Simulation summary

Crystal; System; Method; Remark; Result
Ru segregant at the N-terminated Rh(111)/TiN(111) coincidence interface; Γ = 1/1.00 atoms/nm², 16:13 interface supercell, twisted by 13.9°, TiN lattice strained -0.4% and -0.4%; r²SCAN; "not checked against measurements; an idealized interface, with no sites tried inside the TiN; the host has moments that may be an artifact"; ΔE_seg (free surface) for a solute moving from a bulk Rh substitutional site onto the Rh fracture surface, negative if bound -0.10 eV
Pd segregant at the coincidence interface between Rh(111) and β-Si3N4(0001); Γ = 1/1.56 atoms/nm², 25:3 interface supercell, twisted by 30°, Si3N4 lattice strained 2% and 2%; r²SCAN; "not checked against measurements; an idealized interface, with no sites tried inside the Si3N4; the host has moments that may be an artifact; the fracture surfaces are metastable; includes a transfer of charge that parted faces wouldn't have"; free-surface segregation energy, solute on the Si3N4 fracture surface, referenced to a substitutional site in bulk rhodium (negative if bound) -0.07 eV